Q: What does r²SCAN give for a dilute As solute in cubic Ti8CN7 (Fm-3m, No. 225)?
A: The heat of solution of As is 2.98 eV, the heat of solution of As at saturation is 4.13 eV and the change of volume by one atom of As is 14.5 Å³.

Task: estimate the r²SCAN result for a dilute As solute in tetragonal Zr3Si2 (P4/mbm, No. 127).
Answer: heat of solution of As -2.50 eV, heat of solution of As at saturation 0.02 eV and change of volume by one atom of As 1.0 Å³

Q: What does r²SCAN give for a dilute As solute in α-WSi2?
A: The heat of solution of As is 0.84 eV, the heat of solution of As at saturation is 0.96 eV and the change of volume by one atom of As is 2.9 Å³.

Q: What does r²SCAN give for a dilute As solute in rhombohedral AlTiN2 (R-3m, No. 166)?
A: The heat of solution of As is 4.05 eV, the heat of solution of As at saturation is 4.05 eV and the change of volume by one atom of As is 5.8 Å³.

Task: estimate the r²SCAN result for a dilute As solute in tetragonal Mn2FeGe5 (P-4n2, No. 118).
Answer: heat of solution of As 0.22 eV, heat of solution of As at saturation 0.80 eV and change of volume by one atom of As 6.2 Å³

Task: estimate the r²SCAN result for a dilute As solute in monoclinic Hf2Zr2N3 (C2/m, No. 12).
Answer: heat of solution of As 0.60 eV, heat of solution of As at saturation 3.54 eV and change of volume by one atom of As 15.6 Å³

Q: What does r²SCAN give for a dilute As solute in orthorhombic TiGe (Pnma, No. 62)?
A: The heat of solution of As is -0.12 eV, the heat of solution of As at saturation is 0.67 eV and the change of volume by one atom of As is 0.4 Å³.

Q: What does r²SCAN give for a dilute As solute in D03-ordered Fe3Co?
A: The heat of solution of As is -0.20 eV, the heat of solution of As at saturation is 0.02 eV and the change of volume by one atom of As is 3.2 Å³.

Task: estimate the r²SCAN result for a dilute As solute in cubic Co25Ru4 (I-43m, No. 217).
Answer: heat of solution of As 0.32 eV, heat of solution of As at saturation 0.99 eV and change of volume by one atom of As 2.9 Å³

Q: What does r²SCAN give for a dilute As solute in hexagonal HfVB4 (P6/mmm, No. 191)?
A: The heat of solution of As is 3.91 eV and the change of volume by one atom of As is 2.6 Å³.

Task: estimate the r²SCAN result for a dilute As solute in orthorhombic MnFe6Co5 (Cmmm, No. 65).
Answer: heat of solution of As 0.06 eV, heat of solution of As at saturation 0.93 eV and change of volume by one atom of As 2.4 Å³

Q: What does r²SCAN give for a dilute As solute in tetragonal MgZr3N4 (I4/mmm, No. 139)?
A: The heat of solution of As is 1.94 eV, the heat of solution of As at saturation is 3.36 eV and the change of volume by one atom of As is 15.9 Å³.

Q: What does r²SCAN give for a dilute As solute in orthorhombic ordered TiGe0.5Si1.5 (C222_1, No. 20)?
A: The heat of solution of As is -0.34 eV, the heat of solution of As at saturation is 0.23 eV, the change of volume by one atom of As is -0.4 Å³ and the excess of the heat at saturation over that from the element is 0.58 eV.

Task: estimate the r²SCAN result for a dilute As solute in V2FeB2 (P4/mbm).
Answer: heat of solution of As 1.28 eV, heat of solution of As at saturation 1.96 eV and change of volume by one atom of As 10.9 Å³

Task: estimate the r²SCAN result for a dilute As solute in rhombohedral ordered Hf0.5Ti0.5C (R-3m, No. 166).
Answer: heat of solution of As 0.88 eV, heat of solution of As at saturation 2.01 eV and change of volume by one atom of As 13.4 Å³

Task: estimate the r²SCAN result for a dilute As solute in CoNiSi4 (P4/mmm).
Answer: heat of solution of As 0.75 eV, heat of solution of As at saturation 0.92 eV, change of volume by one atom of As 3.8 Å³ and excess of the heat at saturation over that from the element 0.17 eV